Computed values

aluminum nitride, Cr_Al defect, charge +2, spin 1/2, about Cs symmetry, nucleus: Al with 4 N at 1.87 to 1.97 Å, 3.12 Å from the atom with the most spin, mean of 2 alike
functional: r2SCAN on HSE06 geometries
remark: the isotropic part lacks core polarization
²⁷Al isotropic hyperfine coupling constant: 12.0 MHz
b(²⁷Al) = (A∥ − A_iso)/2: 1.49 MHz

zinc blende ZnS, Vac_S-Vac_Zn, charge -2, atom: Zn with 3 S at 2.44 to 2.47 Å and 2 Zn at 2.82 Å, 1.8 Å from the defect
functional: HSE06 ΔSCF on r2SCAN geometries
remark: such values missed their lab check, which had only other elements
Zn 2p BE shift vs. pristine crystal: -0.61 eV

Al(N(CH3)2)3 adsorbed on Al/Sc-terminated Al3Sc(111) precovered with 2.0 Me-amd per nm², 2.03 nm² cell, Me-amd: N,N'-dimethylacetamidinate
functional: rev-vdW-DF2
Bader charge on the adsorbate (net): -0.74 e
work-function difference between the surface with and without the adsorbate: -0.04 eV
highest adsorbate normal-mode frequency (harmonic approximation): 3074 1/cm

6-atom tin cluster adsorbed on the α-cristobalite SiO2(101) surface bearing 2.4 trimethylsiloxy and 2.4 OH groups per nm², lowest-energy isomer identified, without surface reaction
functional: rev-vdW-DF2
remark: the same calculation in r2SCAN+rVV10 missed its lab check; an atom lies within the surface; may include a change of the surface itself; includes the cost of raising sunken adatoms to the surface
island binding energy per atom with respect to well-separated adatoms (> 0 if bound): 2.11 eV
binding energy of one atom to the rest of the adsorbed cluster, relative to an isolated adatom (positive if bound): 2.89 eV